DFT results

Within a search for hops corrected in HSE06 (with a learned potential, which alone relaxed some or all structures), TaInO₃ (C2/m, monoclinic) (remark: here with no correction for the supercell's size) is found to have a copper interstitial migration energy along the most favorable pathway (HSE06) of 0.46 eV.